Relaxed structures from a DFT study of these cases:
- a Ga vacancy with added H near the interface of Al2SiO5 on GaN(0001)
- a Ga vacancy near the interface of Al2SiO5 on GaN(0001)

They can include metastable forms and reference structures, such as a clean host or a free molecule. Learned potentials proposed many of the starting structures, and made any amorphous part.

A periodic cell (Al30Ga74H5N75O76Si15), relaxed in r2SCAN:
275
Lattice="11.4785 0 0 -0.4415 11.47 0 0.5053 -0.5656 23.5528" pbc="T T T"
N 3.591 0.922 0.035
N 7.245 8.616 0.033
N 1.001 10.135 0.04
N 0.473 1.664 0.062
N 2.699 3.961 0.081
N 8.083 5.551 0.065
N 10.288 7.847 0.055
N 9.388 10.877 0.075
Ga 8.461 0.724 0.502
Ga 5.388 1.495 0.501
Ga 7.574 3.734 0.545
Ga 3.643 7.535 0.531
Ga 10.69 3.003 0.65
Ga 4.512 4.516 0.573
Ga 1.42 5.293 0.626
Ga 9.884 6.005 0.602
Ga 6.709 6.831 0.605
Ga 5.851 9.836 0.559
Ga 2.823 10.552 0.596
Ga 2.248 2.191 0.692
Ga 0.589 8.331 0.655
Ga 8.945 9.084 0.716
Ga -0.324 11.379 0.721
N 8.473 0.685 2.485
N 5.398 1.448 2.486
N 7.599 3.738 2.51
N 4.513 4.498 2.542
N 3.62 7.559 2.524
N 5.848 9.884 2.525
N 2.298 2.188 2.618
N 10.692 2.976 2.595
N 1.43 5.29 2.576
N 9.839 6.04 2.557
N 6.744 6.817 2.555
N 0.569 8.33 2.589
N 8.962 9.103 2.63
N 2.765 10.613 2.562
N -0.337 11.377 2.64
Ga 4.97 6.293 3.134
Ga 6.716 0.188 3.176
Ga 3.649 0.92 3.204
Ga 8.91 2.467 3.176
Ga 5.835 3.234 3.162
Ga 2.754 3.996 3.189
Ga 11.145 4.765 3.215
Ga 8.059 5.526 3.165
Ga 1.889 7.055 3.227
Ga 10.28 7.814 3.233
Ga 7.169 8.601 3.19
Ga 4.087 9.331 3.179
Ga 1.01 10.11 3.243
Ga 9.358 10.897 3.229
Ga 0.533 1.7 3.256
N 6.712 0.19 5.144
N 8.917 2.464 5.135
N 5.824 3.249 5.131
N 8.071 5.518 5.107
N 4.999 6.302 5.077
N 7.176 8.621 5.128
N 3.634 0.917 5.17
N 0.544 1.695 5.204
N 2.749 3.988 5.151
N 11.144 4.752 5.159
N 1.878 7.046 5.175
N 10.278 7.827 5.183
N 4.078 9.322 5.156
N 0.997 10.113 5.194
N 9.374 10.897 5.176
Ga 4.512 4.567 5.726
Ga 11.583 -0.093 5.838
Ga 8.482 0.689 5.797
Ga 5.389 1.474 5.785
Ga 2.319 2.208 5.815
Ga 10.683 2.973 5.79
Ga 7.598 3.754 5.761
Ga 1.425 5.258 5.8
Ga 9.819 6.032 5.784
Ga 6.758 6.819 5.76
Ga 3.677 7.509 5.755
Ga 0.569 8.328 5.83
Ga 8.934 9.103 5.804
Ga 5.84 9.86 5.788
Ga 2.77 10.594 5.828
N 6.868 6.861 7.632
N 8.482 0.688 7.749
N 5.36 1.548 7.74
N 10.676 2.958 7.744
N 7.579 3.763 7.718
N 4.372 4.738 7.694
N 1.39 5.238 7.749
N 9.853 6.029 7.728
N 3.655 7.284 7.716
N 5.823 9.865 7.747
N 11.588 -0.101 7.807
N 2.317 2.193 7.793
N 0.593 8.335 7.79
N 8.965 9.122 7.759
N 2.793 10.531 7.802
H 5.432 6.414 8.147
Ga 6.691 0.221 8.341
Ga 8.045 5.578 8.299
Ga 7.178 8.562 8.349
Ga 3.648 0.889 8.411
Ga 0.52 1.694 8.401
Ga 8.902 2.481 8.372
Ga 5.782 3.385 8.358
Ga 2.712 4.011 8.418
Ga 11.123 4.739 8.37
N 4.428 6.123 8.35
Ga 1.861 6.994 8.413
Ga 10.277 7.819 8.362
Ga 4.12 9.189 8.425
Ga 9.355 10.878 8.434
Ga 1.005 10.115 8.478
N 8.015 5.569 10.242
N 6.682 0.242 10.266
N 8.923 2.492 10.336
N 5.767 3.354 10.298
N 11.141 4.751 10.326
N 1.929 7.025 10.348
N 10.311 7.804 10.307
N 7.099 8.521 10.303
N 3.634 0.89 10.382
N 0.504 1.695 10.368
N 2.769 4.035 10.379
N 4.084 9.203 10.378
N 9.293 10.844 10.42
N 0.982 10.152 10.495
Ga 7.578 3.808 10.846
Ga 5.382 1.517 10.915
Ga 2.303 2.213 10.888
Ga 9.792 6.043 10.861
Ga 6.579 6.728 10.921
Ga 5.843 9.876 10.889
Ga 8.421 0.709 10.965
Ga 10.68 2.997 10.985
Ga 1.415 5.28 10.982
Ga 0.59 8.304 10.957
Ga 8.882 8.985 11.009
Ga 11.483 -0.074 11.054
Ga 4.523 4.689 11.084
Ga 2.825 10.55 11.108
Ga 3.674 7.445 11.177
H 8.986 8.621 12.49
O 6.017 10.339 12.598
O 2.231 2.111 12.746
O 7.564 3.844 12.698
O 9.785 5.683 12.71
O 6.851 6.437 12.713
O 8.343 1.091 12.834
O 5.453 1.841 12.775
O 0.954 8.159 12.768
O 11.088 0.375 12.906
O 11.085 3.154 12.892
O 4.152 4.179 12.946
O 1.18 5.442 12.884
O 3.316 10.374 12.869
O 3.564 7.088 12.964
Al 7.106 2.272 13.403
Al 0.617 1.783 13.512
Al 11.125 4.828 13.498
Al 8.187 5.437 13.515
Al 3.867 2.259 13.598
Al 2.133 6.642 13.831
Al 9.505 0.19 13.885
O 8.139 10.101 14.012
Si 6.452 10.086 14.093
Si 0.547 8.824 14.188
Al 6.355 7.049 14.327
O 1.337 10.208 14.427
Si 2.884 10.779 14.356
Si 4.271 4.767 14.479
O 10.488 8.908 14.469
O 3.482 0.876 14.596
O 5.946 8.663 14.642
O 8.133 7.038 14.654
O 8.754 4.475 14.881
O 5.55 5.608 14.882
Al 8.834 8.645 14.855
O 6.47 -0.265 15.147
O 7.09 2.416 15.073
O 2.937 5.51 15.134
O 1.138 7.546 15.103
O 0.798 1.736 15.185
O 4.079 3.246 15.154
O 11.191 5.245 15.275
O 9.731 0.765 15.465
O 3.553 10.272 15.83
Si 9.759 4.755 16.037
O 8.637 9.256 16.425
Al 0.085 6.755 16.455
Al 5.61 -0.367 16.64
Al 1.058 0.825 16.565
Si 6.665 2.447 16.572
O 5.3 1.528 16.843
Al 3.622 2.413 16.77
O 10.104 3.367 16.861
O 0.752 10.576 16.866
Al 9.49 1.38 17.011
O 1.774 3.514 16.99
Al 2.774 5.053 16.992
O 9.694 6.111 16.967
O 6.606 3.9 17.22
O 2.688 0.976 17.284
O 1.453 6.187 17.439
O 11.144 8.154 17.418
Al 2.654 10.635 17.376
O 7.769 1.611 17.515
Al 11.713 3.243 17.713
O 3.884 6.618 17.701
O 6.705 6.792 17.726
O 4.008 3.895 17.768
Si 8.142 9.714 17.835
O 6.528 10.14 17.751
O 11.311 1.393 17.882
Si 0.383 9.431 17.973
O 9.359 -0.266 18.241
Al 8.425 6.741 18.233
O 2.019 9.063 18.191
O 4.205 10.809 18.204
Si 5.318 6.909 18.523
Al 2.406 7.336 18.458
Al 5.568 4.09 18.6
O 8.432 8.453 18.826
O 11.311 4.108 19.167
Al 5.438 10.076 19.213
O 11.242 10.207 19.211
Al 10.746 0.16 19.256
O 8.814 5.31 19.275
O 4.966 8.314 19.276
Al 7.54 1.725 19.376
O 9.163 2.541 19.429
O 6.203 2.817 19.635
O 5.39 5.594 19.551
Si 9.751 4.088 19.662
O 7.081 0.081 19.955
O 2.065 6.966 20.061
O 10.682 0.903 20.908
O 5.351 10.028 21.081
O 1.748 -0.372 21.301
O 7.668 1.966 21.337
O 1.417 2.564 21.3
O 10.112 3.806 21.289
O 2.331 4.724 21.303
O 9.392 7.312 21.289
O 6.361 7.498 21.339
O 8.044 9.869 21.334
O 4.611 2.606 21.41
O 0.24 8.646 21.448
O 2.934 9.047 21.358
Al 9.436 2.135 21.547
Si 6.243 2.929 21.51
O 6.701 4.472 21.495
Al 5.679 5.875 21.502
O 0.269 6.015 21.461
Si 2.431 6.351 21.497
O 4.06 6.68 21.499
Al 4.613 8.439 21.524
Si 6.754 10.811 21.475
Al 0.458 4.229 21.561
Al 7.936 8.15 21.685
Al 0.834 0.989 21.76
Al 3.051 3.201 21.788
Si 1.525 9.591 21.815
Si 10.876 7.315 21.851
H 4.048 0.355 22.567
H 8.555 4.992 22.597
H 9.899 10.238 22.609
N 7.18 -0.339 23.253
N 9.469 1.93 23.436
N 6.318 2.688 23.413
N 2.318 6.52 23.365
N 11.696 4.165 23.505
N 5.482 5.717 23.523
N 4.634 8.738 23.491

A periodic cell (Al30Ga74H5N75O76Si15, charge +1, net moment 1 μB), relaxed in r2SCAN:
275
Lattice="11.4785 0 0 -0.4415 11.47 0 0.5053 -0.5656 23.5528" pbc="T T T"
N 3.593 0.925 0.023
N 7.244 8.609 0.035
N 1 10.137 0.033
N 0.475 1.665 0.056
N 2.702 3.964 0.08
N 8.081 5.554 0.073
N 10.289 7.847 0.056
N 9.388 10.875 0.071
Ga 8.464 0.726 0.491
Ga 5.389 1.494 0.489
Ga 7.577 3.734 0.538
Ga 3.642 7.536 0.523
Ga 5.854 9.837 0.545
Ga 10.692 3.005 0.639
Ga 4.512 4.516 0.571
Ga 1.421 5.294 0.617
Ga 9.885 6.005 0.596
Ga 6.703 6.83 0.61
Ga 0.59 8.334 0.645
Ga 2.822 10.556 0.576
Ga 2.249 2.193 0.68
Ga 8.945 9.084 0.708
Ga -0.324 11.381 0.709
N 8.478 0.689 2.477
N 5.402 1.447 2.475
N 7.605 3.739 2.509
N 3.622 7.564 2.53
N 5.854 9.887 2.516
N 2.762 10.622 2.545
N 2.299 2.193 2.609
N 10.697 2.98 2.59
N 4.515 4.499 2.551
N 1.432 5.293 2.573
N 9.837 6.04 2.56
N 6.732 6.813 2.577
N 0.568 8.335 2.582
N 8.957 9.103 2.628
N -0.337 11.38 2.63
Ga 5.841 3.227 3.147
Ga 4.953 6.291 3.14
Ga 6.722 0.191 3.158
Ga 3.65 0.926 3.186
Ga 0.535 1.701 3.24
Ga 8.918 2.468 3.163
Ga 2.753 3.996 3.18
Ga 11.15 4.767 3.203
Ga 8.059 5.523 3.155
Ga 1.885 7.061 3.212
Ga 10.281 7.817 3.218
Ga 7.165 8.605 3.176
Ga 4.087 9.348 3.151
Ga 1.011 10.116 3.225
Ga 9.359 10.901 3.213
N 6.727 0.189 5.128
N 8.931 2.466 5.127
N 5.841 3.233 5.116
N 2.749 3.991 5.148
N 8.062 5.519 5.12
N 4.956 6.292 5.129
N 7.165 8.61 5.135
N 4.082 9.361 5.123
N 3.638 0.934 5.153
N 0.546 1.697 5.192
N 11.153 4.759 5.156
N 1.871 7.059 5.164
N 10.275 7.83 5.173
N 0.998 10.121 5.181
N 9.373 10.895 5.164
Ga 4.516 4.508 5.729
Ga 6.725 6.807 5.691
Ga 3.651 7.573 5.734
Ga 11.582 -0.089 5.819
Ga 8.491 0.693 5.784
Ga 5.398 1.457 5.769
Ga 2.317 2.21 5.802
Ga 10.694 2.978 5.779
Ga 7.606 3.736 5.751
Ga 1.439 5.272 5.785
Ga 9.828 6.036 5.76
Ga 0.564 8.342 5.816
Ga 8.934 9.105 5.777
Ga 5.836 9.875 5.771
Ga 2.763 10.622 5.808
N 6.939 6.875 7.616
N 8.502 0.691 7.739
N 5.384 1.475 7.724
N 10.702 2.977 7.735
N 7.606 3.729 7.715
N 4.494 4.47 7.7
N 1.441 5.273 7.743
N 9.849 6.035 7.711
N 3.498 7.717 7.659
N 8.943 9.106 7.739
N 5.829 9.885 7.736
N 11.576 -0.094 7.789
N 2.312 2.212 7.78
N 0.571 8.358 7.779
N 2.752 10.624 7.782
H 4.726 5.412 8.021
Ga 6.723 0.213 8.343
Ga 8.089 5.497 8.317
Ga 3.645 0.932 8.412
Ga 0.528 1.696 8.392
Ga 8.946 2.47 8.375
Ga 5.844 3.242 8.375
Ga 2.735 4.003 8.411
Ga 11.16 4.75 8.363
Ga 1.863 7.037 8.418
Ga 10.271 7.824 8.358
Ga 7.162 8.637 8.372
Ga 9.36 10.881 8.424
Ga 4.093 9.367 8.451
Ga 0.995 10.141 8.471
N 8.077 5.542 10.233
N 6.712 0.227 10.267
N 8.946 2.494 10.337
N 5.811 3.265 10.315
N 11.172 4.755 10.314
N 1.89 7.053 10.341
N 10.296 7.812 10.293
N 7.142 8.581 10.298
N 3.637 0.916 10.383
N 0.499 1.692 10.356
N 2.739 4.004 10.374
N 4.069 9.306 10.389
N 9.309 10.861 10.403
N 0.977 10.173 10.485
N 4.93 6.26 10.696
Ga 5.403 1.456 10.947
Ga 2.278 2.196 10.896
Ga 7.596 3.791 10.866
Ga 9.839 6.04 10.864
Ga 6.764 6.795 10.883
Ga 0.561 8.331 10.949
Ga 5.842 9.891 10.915
Ga 8.439 0.716 10.97
Ga 10.698 3.005 10.987
Ga 1.431 5.298 10.99
Ga 8.915 9.028 11.009
Ga 11.485 -0.062 11.056
Ga 4.483 4.442 11.108
Ga 2.805 10.601 11.127
Ga 3.58 7.582 11.177
H 9.016 8.657 12.485
O 6.01 10.364 12.616
O 7.553 3.837 12.709
O 9.79 5.671 12.704
O 6.859 6.434 12.678
O 0.911 8.179 12.747
O 8.346 1.088 12.836
O 5.448 1.817 12.8
O 2.227 2.078 12.752
O 11.083 0.369 12.906
O 11.098 3.153 12.887
O 1.188 5.441 12.886
O 3.54 7.126 12.95
O 3.301 10.394 12.882
O 4.129 4.133 12.957
Al 7.106 2.259 13.419
Al 0.61 1.772 13.527
Al 11.13 4.824 13.509
Al 8.192 5.426 13.521
Al 3.855 2.217 13.625
Al 9.501 0.179 13.894
Al 2.153 6.619 13.851
O 8.136 10.088 14.017
Si 6.449 10.083 14.106
Si 0.535 8.809 14.185
Al 6.343 7.042 14.294
O 1.325 10.188 14.44
Si 2.868 10.763 14.381
Si 4.281 4.73 14.491
O 10.48 8.875 14.493
O 3.454 0.86 14.634
O 8.119 7.023 14.629
O 5.935 8.651 14.622
O 5.569 5.579 14.834
O 8.781 4.461 14.871
Al 8.824 8.628 14.866
O 7.097 2.41 15.086
O 2.959 5.494 15.136
O 1.144 7.53 15.086
O 6.471 -0.275 15.166
O 0.79 1.737 15.198
O 4.088 3.221 15.168
O 11.202 5.239 15.281
O 9.727 0.759 15.468
O 3.55 10.257 15.845
Si 9.769 4.748 16.044
O 8.606 9.227 16.433
Al 0.087 6.754 16.452
Al 1.064 0.83 16.582
Si 6.671 2.442 16.585
Al 5.61 -0.374 16.659
Al 3.631 2.404 16.797
O 5.307 1.521 16.858
O 10.109 3.368 16.876
O 0.753 10.582 16.875
Al 9.495 1.367 17.019
O 1.776 3.511 17.006
Al 2.776 5.047 17.01
O 9.69 6.113 16.958
O 6.608 3.9 17.221
O 2.69 0.976 17.308
O 1.456 6.188 17.434
O 11.144 8.156 17.405
Al 2.651 10.633 17.393
O 7.778 1.611 17.527
Al 11.714 3.241 17.733
O 3.886 6.614 17.702
O 6.703 6.793 17.726
O 4.014 3.894 17.776
Si 8.135 9.706 17.845
O 6.523 10.136 17.762
O 11.309 1.391 17.892
Si 0.381 9.429 17.973
O 9.362 -0.277 18.237
Al 8.423 6.742 18.232
O 2.016 9.061 18.195
O 4.202 10.807 18.217
Si 5.318 6.908 18.527
Al 2.409 7.337 18.456
Al 5.577 4.093 18.605
O 8.43 8.449 18.84
O 11.315 4.11 19.188
Al 5.435 10.073 19.223
O 11.237 10.195 19.215
Al 10.745 0.149 19.261
O 8.814 5.311 19.271
O 4.96 8.311 19.286
Al 7.542 1.724 19.385
O 9.164 2.543 19.448
O 6.207 2.819 19.64
O 5.392 5.595 19.555
Si 9.748 4.093 19.671
O 7.09 0.078 19.959
O 2.07 6.966 20.058
O 10.681 0.9 20.91
O 5.355 10.027 21.086
O 1.749 -0.37 21.294
O 7.665 1.963 21.346
O 1.418 2.565 21.297
O 10.107 3.817 21.299
O 2.334 4.723 21.3
O 9.394 7.298 21.291
O 6.361 7.495 21.342
O 8.049 9.862 21.339
O 4.614 2.603 21.413
O 0.237 8.647 21.446
O 2.936 9.047 21.356
Al 9.436 2.139 21.54
Si 6.244 2.929 21.51
Al 0.461 4.228 21.547
O 6.701 4.473 21.501
Al 5.677 5.873 21.5
O 0.286 6.02 21.466
Si 2.425 6.349 21.494
O 4.058 6.677 21.506
Al 4.613 8.435 21.515
Si 6.761 10.806 21.474
Al 7.938 8.141 21.679
Al 0.834 0.99 21.753
Al 3.053 3.2 21.784
Si 10.879 7.314 21.849
Si 1.525 9.593 21.806
H 4.05 0.364 22.555
H 8.549 5 22.605
H 9.897 10.235 22.604
N 7.184 -0.34 23.251
N 9.471 1.933 23.433
N 6.319 2.691 23.418
N 2.319 6.521 23.368
N 11.698 4.167 23.502
N 5.481 5.716 23.531
N 4.635 8.738 23.489

A periodic cell (Al30Ga74H5N75O76Si15, charge +1, net moment 1 μB), relaxed in r2SCAN:
275
Lattice="11.4785 0 0 -0.4415 11.47 0 0.5053 -0.5656 23.5528" pbc="T T T"
N 3.59 0.921 0.037
N 7.243 8.617 0.037
N 0.999 10.136 0.041
N 0.471 1.664 0.062
N 2.697 3.96 0.082
N 8.08 5.551 0.07
N 10.286 7.847 0.056
N 9.386 10.878 0.077
Ga 8.457 0.724 0.498
Ga 5.385 1.494 0.5
Ga 7.571 3.733 0.542
Ga 3.639 7.535 0.521
Ga 10.686 3.003 0.642
Ga 4.508 4.513 0.567
Ga 1.416 5.291 0.615
Ga 9.884 6.005 0.593
Ga 6.707 6.833 0.601
Ga 0.587 8.332 0.649
Ga 5.849 9.838 0.554
Ga 2.821 10.551 0.59
Ga 2.245 2.19 0.686
Ga 8.945 9.085 0.71
Ga -0.326 11.38 0.716
N 8.47 0.685 2.487
N 5.396 1.449 2.491
N 7.595 3.738 2.514
N 4.509 4.497 2.546
N 3.616 7.559 2.527
N 5.844 9.884 2.53
N 2.295 2.186 2.617
N 10.688 2.974 2.594
N 1.425 5.288 2.573
N 9.837 6.04 2.556
N 6.743 6.818 2.562
N 0.568 8.332 2.587
N 8.961 9.105 2.63
N 2.764 10.612 2.564
N -0.338 11.377 2.639
Ga 4.965 6.293 3.112
Ga 6.713 0.189 3.172
Ga 3.646 0.919 3.2
Ga 0.53 1.7 3.248
Ga 8.908 2.466 3.17
Ga 5.831 3.234 3.157
Ga 2.747 3.993 3.175
Ga 11.142 4.762 3.203
Ga 8.061 5.524 3.151
Ga 1.882 7.053 3.213
Ga 10.28 7.815 3.221
Ga 7.169 8.607 3.177
Ga 4.083 9.33 3.172
Ga 1.008 10.112 3.235
Ga 9.357 10.901 3.221
N 6.707 0.19 5.147
N 8.911 2.465 5.135
N 5.815 3.255 5.142
N 2.739 3.987 5.147
N 8.072 5.52 5.108
N 4.997 6.302 5.075
N 7.179 8.622 5.13
N 3.632 0.916 5.172
N 0.541 1.696 5.203
N 11.139 4.748 5.154
N 1.87 7.041 5.171
N 10.279 7.828 5.178
N 4.075 9.313 5.167
N 0.997 10.114 5.193
N 9.373 10.901 5.173
Ga 4.493 4.566 5.699
Ga 6.76 6.82 5.687
Ga 3.659 7.501 5.726
Ga 11.583 -0.091 5.831
Ga 8.479 0.69 5.792
Ga 5.384 1.474 5.784
Ga 2.315 2.205 5.808
Ga 10.678 2.97 5.785
Ga 7.594 3.752 5.754
Ga 1.415 5.254 5.788
Ga 9.828 6.034 5.767
Ga 0.569 8.332 5.819
Ga 8.943 9.11 5.787
Ga 5.836 9.862 5.781
Ga 2.766 10.595 5.826
N 6.902 6.874 7.616
N 8.479 0.685 7.747
N 5.356 1.555 7.742
N 10.669 2.959 7.742
N 7.571 3.768 7.717
N 4.373 4.813 7.698
N 1.383 5.238 7.743
N 9.851 6.039 7.718
N 3.698 7.221 7.717
N 5.822 9.861 7.746
N 11.59 -0.101 7.804
N 2.321 2.201 7.791
N 0.607 8.335 7.785
N 8.969 9.116 7.75
N 2.795 10.531 7.803
H 5.976 6.593 8.003
Ga 6.688 0.229 8.344
Ga 8.091 5.542 8.314
N 4.461 6.135 8.288
Ga 3.647 0.892 8.418
Ga 0.516 1.696 8.403
Ga 8.901 2.474 8.376
Ga 5.783 3.38 8.374
Ga 2.687 4.009 8.426
Ga 11.116 4.735 8.372
Ga 1.841 6.983 8.416
Ga 10.289 7.823 8.365
Ga 7.201 8.622 8.365
Ga 4.119 9.205 8.441
Ga 9.359 10.883 8.435
Ga 1.007 10.12 8.483
N 8.007 5.569 10.238
N 6.677 0.24 10.265
N 8.917 2.491 10.336
N 5.76 3.353 10.306
N 11.134 4.753 10.323
N 1.925 7.023 10.342
N 10.307 7.805 10.303
N 7.09 8.518 10.297
N 3.629 0.89 10.385
N 0.499 1.696 10.365
N 2.762 4.037 10.379
N 4.077 9.203 10.383
N 9.288 10.841 10.417
N 0.978 10.154 10.493
Ga 5.378 1.51 10.926
Ga 2.295 2.211 10.894
Ga 7.573 3.804 10.857
Ga 9.79 6.046 10.872
Ga 6.569 6.725 10.928
Ga 5.836 9.878 10.898
Ga 8.416 0.707 10.972
Ga 10.675 2.996 10.993
Ga 1.405 5.28 10.995
Ga 0.584 8.308 10.961
Ga 8.88 8.986 11.014
Ga 11.478 -0.072 11.06
Ga 4.515 4.676 11.112
Ga 2.815 10.553 11.12
Ga 3.656 7.456 11.195
H 8.966 8.607 12.488
O 6.026 10.347 12.598
O 2.226 2.112 12.747
O 7.557 3.843 12.702
O 9.778 5.682 12.71
O 6.842 6.433 12.711
O 8.342 1.09 12.835
O 5.451 1.84 12.778
O 0.946 8.156 12.761
O 11.085 0.374 12.904
O 11.08 3.153 12.89
O 1.17 5.436 12.888
O 3.319 10.351 12.871
O 4.146 4.175 12.952
O 3.555 7.077 12.969
Al 7.105 2.268 13.411
Al 0.612 1.782 13.519
Al 11.112 4.823 13.513
Al 8.184 5.435 13.527
Al 3.862 2.246 13.608
Al 2.132 6.623 13.849
Al 9.502 0.185 13.893
O 8.139 10.094 14.014
Si 6.452 10.085 14.097
Si 0.542 8.814 14.185
Al 6.347 7.046 14.333
O 1.333 10.197 14.422
Si 2.881 10.762 14.359
Si 4.271 4.755 14.493
O 10.482 8.893 14.458
O 3.475 0.86 14.586
O 5.936 8.66 14.632
O 8.124 7.031 14.651
O 8.778 4.465 14.873
O 5.554 5.596 14.88
Al 8.832 8.637 14.864
O 6.469 -0.266 15.147
O 7.093 2.419 15.079
O 2.939 5.5 15.142
O 1.135 7.539 15.099
O 0.799 1.741 15.19
O 4.076 3.234 15.158
O 11.196 5.243 15.284
O 9.732 0.768 15.467
O 3.552 10.264 15.831
Si 9.764 4.751 16.047
O 8.631 9.249 16.429
Al 0.082 6.755 16.461
Al 5.612 -0.369 16.645
Al 1.061 0.832 16.573
Si 6.669 2.447 16.579
O 5.304 1.528 16.848
Al 3.628 2.414 16.788
O 10.107 3.37 16.879
O 0.751 10.582 16.864
Al 9.493 1.371 17.019
O 1.773 3.513 17.011
Al 2.771 5.052 17.01
O 9.69 6.113 16.967
O 6.612 3.902 17.223
O 2.692 0.977 17.285
O 1.451 6.19 17.444
O 11.14 8.16 17.409
Al 2.653 10.635 17.378
O 7.773 1.611 17.52
Al 11.712 3.243 17.737
O 3.882 6.619 17.707
O 6.701 6.796 17.726
O 4.015 3.9 17.772
Si 8.139 9.713 17.84
O 6.526 10.139 17.752
O 11.311 1.393 17.89
Si 0.381 9.435 17.97
O 9.36 -0.268 18.241
Al 8.421 6.743 18.236
O 2.016 9.065 18.19
O 4.204 10.808 18.204
Si 5.316 6.912 18.528
Al 2.405 7.341 18.46
Al 5.576 4.095 18.603
O 8.428 8.454 18.833
O 11.31 4.107 19.195
Al 5.437 10.079 19.216
O 11.242 10.204 19.212
Al 10.746 0.155 19.261
O 8.809 5.311 19.276
O 4.963 8.316 19.287
Al 7.537 1.722 19.378
O 9.159 2.541 19.445
O 6.203 2.819 19.639
O 5.393 5.598 19.556
Si 9.742 4.091 19.674
O 7.081 0.077 19.952
O 2.066 6.969 20.063
O 10.679 0.901 20.912
O 5.349 10.031 21.086
O 1.748 -0.371 21.302
O 7.66 1.955 21.345
O 1.415 2.563 21.298
O 10.098 3.811 21.302
O 2.33 4.723 21.302
O 9.389 7.309 21.292
O 6.36 7.498 21.345
O 8.044 9.872 21.341
O 4.609 2.6 21.414
O 0.237 8.648 21.45
O 2.934 9.046 21.362
Al 9.43 2.134 21.543
Si 6.239 2.925 21.508
Al 0.454 4.227 21.544
O 6.698 4.469 21.503
Al 5.678 5.873 21.498
O 0.271 6.017 21.463
Si 2.428 6.349 21.496
O 4.059 6.678 21.506
Al 4.613 8.438 21.516
Si 6.753 10.813 21.476
Al 7.935 8.152 21.682
Al 0.831 0.989 21.757
Al 3.048 3.198 21.784
Si 10.875 7.315 21.848
Si 1.524 9.592 21.813
H 4.048 0.355 22.569
H 8.551 4.989 22.602
H 9.897 10.24 22.61
N 7.178 -0.341 23.258
N 9.465 1.93 23.438
N 6.315 2.687 23.419
N 2.315 6.519 23.368
N 11.694 4.164 23.501
N 5.481 5.716 23.531
N 4.632 8.738 23.493
